Simulation summary

Crystal, Case, Theory, Remark, "log10 kr (s⁻¹, ZPE-corrected, T = 125 °C)", "log10 kr (s⁻¹, ZPE-corrected, T = 400 °C)"
V_O near the a-Al2O3/a-SiO2 interface, "6.1 Å into the amorphous SiO2 from interface 1, total charge 0, reaction: among the atoms of Si-Si + a free H atom, a step that forms Si-H", HSE06 + transition-state theory with a kT/h prefactor, one path at one site in one model; a more direct path may be much lower; not checked against measurements, -28.1, -11.1